Simulation summary

| compound | space group | system | functional | remark | result |
|---|---|---|---|---|---|
| cubic HfC | Fm-3m, cubic | Y solute, chemical-potential range limited by precipitation of the pure elements or by vacancies forming spontaneously, without other compounds as competing phases | r²SCAN | this method missed its lab check; this route is in doubt | equilibrium activation energy of diffusion by Hf vacancies, from its most stable site (Hf-rich) 12.74 eV; equilibrium activation energy of diffusion by Hf vacancies, from its most stable site (C-rich) 11.30 eV |
| orthorhombic HfO2 | Pca2_1, orthorhombic | N_O–C_O, charge 0, at a 4-fold site of O, C1 symmetry, atom: the defect's C, with 1 N, 4 Hf and 2 O as neighbours | r²SCAN | - | on-site force constant (stiffest axis, with all other atoms held) 27.2 eV/Å²; on-site force constant (middle axis, with all other atoms held) 21.8 eV/Å²; on-site force constant (softest axis, with all other atoms held) 9.66 eV/Å² |
| the aqueous cleavage of the Ga-P bond of Ga(OH)2(H2O)-PH2 (a cluster model of GaP) by H3PO4 | - | no further explicit waters, etchant at 1 mol/L, a path on which the metal first binds the new group | ωB97M-V/C-PCM//B3LYP-D4 | this method missed its lab check; includes the metal's uptake of water; the metal may hold too few waters | Gibbs energy of the reactant complex relative to the separated reactants (25 °C) -29.4 kJ/mol; Gibbs energy of the first transition state relative to the separated reactants (Ga-O forms and H transfer, 25 °C) -30.6 kJ/mol; Gibbs energy of the first intermediate relative to the separated reactants (with the bond whole and a new group other than water on the metal, 25 °C) -44.1 kJ/mol; Gibbs energy of the second transition state relative to the separated reactants (3 H transfers, 25 °C) 11.9 kJ/mol; Gibbs energy of the second intermediate relative to the separated reactants (with the bond whole and a new group other than water on the metal, 25 °C) -29.0 kJ/mol; Gibbs energy of the product complex relative to the separated reactants (25 °C) -28.0 kJ/mol |
| interstitial H in non-crystalline Sn-Zn oxide of metal ratio Sn:Zn = 1:1 | - | - | HSE | a learned potential made the glass; not checked against measurements; the RPA puts such levels lower in energy; some of its traps are shallow in r2SCAN, and may ionise in a larger cell | standard deviation over samples of the transition level (+1/-1, between each charge's most stable site) 0.23 eV |
| second intermediate in the aqueous cleavage of the Ge-O bond of Ge(OH)3-OSiH3 (a cluster model of SiGe's oxide) by H3PO4 | - | 1 further explicit water, etchant at 1 mol/L, associative path; at this point: adduct | ωB97M-V/SMD//B3LYP-D4 | - | Ge-O Wiberg bond order (bond to the leaving group) 0.36; intrinsic atomic orbital charge on the central Ge 1.74 e; intrinsic atomic orbital charge on the leaving O -0.82 e |
| bare Ta(110) | - | surface Ta atom (bonded to 10 Ta, and to Ru of the adsorbate; 0.1 Å above the adsorbate-free surface's top heavy atom; one of 2 alike) beside the adsorbed product of the step RuCp2 → Ru(C5H5)* + C5H5*, coverage 0.81 per nm² | PBEsol ΔSCF on r2SCAN+rVV10 geometries | its lab check passed, but had no case like this; the product may have lower forms | core-level Ta 4f7/2 binding energy (from the Fermi level, calibrated to one measured line) 22.15 eV; core-level Ta 4f7/2 binding-energy shift (relative to the substrate's own line) 0.58 eV |
| P in-diffusion at Si-terminated C54 TiSi2(111) | - | lattice labelled with a < b < c, θ = 1.5 P atoms nm⁻², penetration from the preferred surface site to the preferred site no more than 2.15 Å deep | rev-vdW-DF2 | not checked against measurements; the clean surface is partly reconstructed; the saddle leads to a state with a displaced host atom | overall barrier (without zero-point energy) 2.81 eV; zero-point correction to the barrier 0 eV |
| Hf2Si2O5N2 in the amorphous state | - | reaction Hf-O + H2 → Hf-H + H-O of one molecule with one Hf-O bond, single representative site, Hf-O length 2.17 Å, attacked Hf coordination 6 O + 1 N, leaving O coordination 1 Si + 2 Hf, angles at O of 98 and 121 deg to the bond | rev-vdW-DF2 on r2SCAN+rVV10 geometries | not checked against measurements; a learned potential made the glass; the search is unsure in glasses with a metal | energy of the molecule beside the bond before it reacts (relative to the free gas and the empty glass) 0.34 eV |
| the intermediate in the aqueous cleavage of the Si-O bond of Si(OSiH3)F2-OSiH3 (a cluster model of SiO2) by OH⁻ | - | 2 further explicit waters, etchant at 1 mol/L, associative path; at this point: adduct | B3LYP-D4/C-PCM | - | Si-O distance (bond to the leaving group) 1.681 Å |
| Pd(111) slab, initially bare, with Cl surface coverage of 3.8 atoms per square nanometre | - | reaction Cl(g) → Cl(surface), lateral cell area of 0.79 nm² | rev-vdW-DF2//r2SCAN+rVV10 | r2SCAN+rVV10 missed its lab check; its electronic state is in doubt; r2SCAN+rVV10's magnetism here may be an artefact | mean reaction energy (from zero up to this coverage) -3.22 eV |
| MoH2Cp2* → MoH2(Cp)* + (Cp)* on Mo(321) precovered with 10.8 H per nm² | - | simulation cell of 1.67 nm² in the surface plane | RPBE//rev-vdW-DF2 | the top lies below the separated reactants or products | energy of the transition state relative to the gas-phase reactant -0.33 eV; energy of the transition state less that on the clean surface, both relative to the gas 1.91 eV |
| bare (0001) surface of α-Al2O3 | - | C atom (in CO; bonded to O, and to Al of the surface) of the adsorbed product of the step CCTBA → CO* + C11H10Co2O5* (CCTBA dissociates at its Co-C bond), θ = 0.73 nm⁻² | PBEsol ΔSCF on r2SCAN+rVV10 geometries | not checked against measurements; the product may have lower forms; less sure, as electrons probably drifted into a level that the hole pulls down; functionals disagree widely | core-level C 1s binding-energy shift (relative to C bonded to O and Co in gaseous CCTBA, a mean over 6 such atoms) -0.03 eV |
| lone Pd adatom at a square-microfaceted A step on Ti(0001) | - | - | RPBE | the same calculation in r2SCAN+rVV10 missed its lab check on metal adatoms | adsorption energy at the step's foot, from the free atom (negative if bound) -4.631 eV |
| single Si atom on freestanding graphene with a pore formed by removing one C₆ ring and replacing the 6 edge atoms with N | - | - | r2SCAN+rVV10 | barely checked against measurements | energy relative to an adatom on the pristine sheet (at its deepest site) -4.51 eV |
| single oxygen vacancy near the interface between (100)-oriented orthorhombic Hf0.5Zr0.5O2 and the amorphous Al2O3 beneath it | - | 0.8 Å into the orthorhombic Hf0.5Zr0.5O2 from interface 1, total charge 0, reaction: the O vacancy + H2 → 2 H on its cations | HSE | one path at one site in one model; the bonds that change differ from those named; the start was held apart, and is no minimum; a carrier stays in the bands, so the reacting atoms have another charge; not checked against measurements | forward barrier 0.44 eV; reaction energy (final less initial state) -0.22 eV |
| zinc-blende ZnS | F-43m, cubic | v_Zn center, spin magnetic moments of 1 and 0 μB in charge states -1 and -2, respectively | DD-r2SCAN | one charge is never the lowest (negative U); such values missed their lab check | relaxation energy (charge -1, from the geometry of charge -2) 0.30 eV; Huang Rhys factor (charge -1, from the geometry of charge -2) 16; effective phonon energy (charge -1, along the -1/-2 configuration coordinate) 16 meV; relaxation energy (charge -2, from the geometry of charge -1) 0.46 eV; Huang Rhys factor (charge -2, from the geometry of charge -1) 23; effective phonon energy (charge -2, along the -1/-2 configuration coordinate) 18 meV |